## TiSnBa₂O₆ [Amm2, #38]
HSE06+D3(BJ)-ATM results
calculated band gap: 3.91 eV

## Ir₂BaP₂ [I4/mmm, #139]
revPBE results
calculated band gap: 0.00 eV